{"compound": "SnGe4Se4Te", "space_group": "R3m", "system": "+0.75% biaxial strain in the (0001) plane", "method": "DFT-LDA", "strain energy per atom [meV per atom]": 0.863, "avg. in-plane stress (+ = tension) [GPa]": 0.784}
{"compound": "VNbMgO2F8", "space_group": "Cm", "system": "+3.6% uniaxial strain along [100]", "method": "r2SCAN+D3(BJ)", "strain energy per atom [meV per atom]": 2.700, "uniaxial stress σ (positive in tension) [GPa]": 1.623}